Calculated properties

When the etch step (*N)3SiF + HCl(g) → (*N)2SiClF + *NH (HCl breaking the Si-N back bond) on β-Si3N4(10-10) with 4.5 × 10¹⁴ NH2/cm² and 4.5 × 10¹⁴ NH/cm² (A_cell = 1.32 nm²) is calculated with RPBE//r2SCAN+rVV10 (remark: r2SCAN+rVV10 missed its lab check on barriers; a higher saddle may lie on the way; a proton is already shared or passed in the adsorbed state), the reaction barrier measured from the adsorbed initial state is 2.10 eV. We ran rev-vdW-DF2//r2SCAN+rVV10 on the etch step (*Ge)2(*GeH)Ge(SH) + HBr(g) → (*Ge)2(*GeH)GeBr + H2S(g) (HBr replacing SH) on Ge(100)-(2×1) surface with one SH and one H per dimer (all SH on the same side of the dimer row) (at the Ge whose 2.27 Å bond ruptures, initially bound to S at 2.27 Å and to Ge at 2.45, 2.46 and 2.51 Å, lateral cell area 1.28 nm²) (remark: r2SCAN+rVV10 missed its lab check on barriers) and found that its reaction barrier measured from the adsorbed initial state is 0.52 eV, its E_TS (relative to separated reactants) is 0.13 eV and its reverse activation energy relative to the adsorbed products is 0.69 eV.